First-principles data

transformation of Si(OH)2(CH3)(OSiH3) plus S(O)2(OH)(OOH) into Si(OH)2(OCH3)(OSiH3) plus H2SO4 under aqueous conditions, in pure water, 1 M undissociated molecules, continuum solvation only
functional: LC-ωPBE-D3(BJ)/SMD//B3LYP-D4
remark: checked against only a few measurements
Δ_rG(25 °C): -351.8 kJ/mol

the aqueous reaction CH3C(O)OOH + SiF2(OH)(CH2SiH3) → CH3COOH + SiF2(OH)(OCH2SiH3), undissociated molecules at 1 mol/L in pure water, no explicit solvent
functional: r2SCAN-D4/SMD//B3LYP-D4
remark: checked against only a few measurements
Δ_rG(25 °C): -286.9 kJ/mol

reaction H2O + Sc(OH)2(OScCl2(H2O))(H2O) → ScCl2(OH)(H2O) + Sc(OH)3(H2O) in water, in pure water, 1 M undissociated molecules, continuum solvation only
functional: PBE0-D3(BJ)/SMD//B3LYP-D4
remark: checked against only a few measurements
Δ_rG(25 °C): 41.3 kJ/mol

transformation of HOCl plus GeH(SiH3)3 into HCl plus GeH(SiH3)2(OSiH3) under aqueous conditions, in pure water, 1 M undissociated molecules, continuum solvation only
functional: ωB97M-V/C-PCM//B3LYP-D4
remark: checked against only a few measurements
Δ_rG(25 °C): -327.4 kJ/mol

the aqueous reaction H14N6Si4 (SMILES N[Si]1(N)N[SiH2]N[SiH2]N[SiH2]N1) + H3PO4 → Si(NH2)2(OP(O)(OH)2)(NHSiH2NHSiH2NHSiH2NH2), undissociated molecules at 1 mol/L in pure water, no explicit solvent
functional: LC-ωPBE-D3(BJ)/SMD//B3LYP-D4
remark: checked against only a few measurements
Δ_rG(25 °C): -60.9 kJ/mol

transformation of Si(NH2)(NHSiH3)3 plus H2O2 into SiH3(NH2) plus Si(NH2)(OOH)(NHSiH3)2 under aqueous conditions, in pure water, 1 M undissociated molecules, continuum solvation only
functional: ωB97M-V/C-PCM//B3LYP-D4
remark: checked against only a few measurements
Δ_rG(25 °C): -27.8 kJ/mol

the aqueous reaction HF + Si(OH)(GeH3)3 → SiF(GeH3)3 + H2O, undissociated molecules at 1 mol/L in pure water, no explicit solvent
functional: LC-ωPBE-D3(BJ)/SMD//B3LYP-D4
remark: checked against only a few measurements; the continuum hydrates HF too weakly
Δ_rG(25 °C): -30.2 kJ/mol

transformation of H2O2 plus Hf(OH)3(NHHfF3) into HfF3(OOH) plus Hf(OH)3(NH2) under aqueous conditions, in pure water, 1 M undissociated molecules, continuum solvation only
functional: DLPNO-CCSD(T)/CBS//B3LYP-D4 plus ωB97M-V/SMD solvation
remark: checked against only a few measurements
Δ_rG(25 °C): -59.7 kJ/mol

the aqueous reaction H3PO4 + GeH(OH)(SiH3)2 → H2O + P(O)(OH)2(OGeH(SiH3)2), undissociated molecules at 1 mol/L in pure water, no explicit solvent
functional: ωB97M-V/C-PCM//B3LYP-D4
remark: checked against only a few measurements
Δ_rG(25 °C): -13.9 kJ/mol

reaction H2O2 + Ti(OH)3(OTiF2(OH)) → TiF2(OH)(OOH) + Ti(OH)4 in aqueous solution, in pure water, 1 M undissociated molecules, continuum solvation only
functional: LC-ωPBE-D3(BJ)/SMD//B3LYP-D4
remark: checked against only a few measurements
Δ_rG(25 °C): 14.5 kJ/mol

the aqueous reaction S(O)2(OH)(OOH) + SiH3(GeH3) → H2SO4 + SiH3(OGeH3), undissociated molecules at 1 mol/L in pure water, no explicit solvent
functional: ωB97M-V/SMD//B3LYP-D4
remark: checked against only a few measurements
Δ_rG(25 °C): -449.5 kJ/mol
electronic energy of reaction: -452.8 kJ/mol

[SiH2(OH)(BH3)]⁻ + HOCl → [SiH2(OH)(OBH3)]⁻ + HCl (in water), in pure water, 1 M undissociated molecules, continuum solvation only
functional: PBE0-D3(BJ)/SMD//B3LYP-D4
remark: checked against only a few measurements; continuum solvation is poor at so high a charge
Δ_rG(25 °C): -374.0 kJ/mol

the aqueous reaction HF + SiF3(CH2OH) → CH3OH + SiF4, undissociated molecules at 1 mol/L in pure water, no explicit solvent
functional: ωB97M-V/SMD//B3LYP-D4
remark: checked against only a few measurements; the continuum hydrates HF too weakly
Δ_rG(25 °C): -121.8 kJ/mol
electronic energy of reaction: -121.4 kJ/mol

the aqueous reaction CH3C(O)OOH + SiH2(NH2)2 → CH3COOH + SiH(OH)(NH2)2, undissociated molecules at 1 mol/L in pure water, no explicit solvent
functional: PBE0-D3(BJ)/SMD//B3LYP-D4
remark: checked against only a few measurements
Δ_rG(25 °C): -440.6 kJ/mol

the aqueous reaction NH2OH + Si(GeH3)4 → Si(GeH3)3(ONH2) + GeH4, undissociated molecules at 1 mol/L in pure water, no explicit solvent
functional: ωB97M-V/C-PCM//B3LYP-D4
remark: checked against only a few measurements
Δ_rG(25 °C): -35.0 kJ/mol

reaction HF + Ga(OH)2(OGaCl2(H2O))(H2O) → GaFCl2(H2O) + Ga(OH)3(H2O) in water, in pure water, 1 M undissociated molecules, continuum solvation only
functional: DLPNO-CCSD(T)/CBS//B3LYP-D4 plus ωB97M-V/SMD solvation
remark: checked against only a few measurements; the continuum hydrates HF too weakly
Δ_rG(25 °C): 5.3 kJ/mol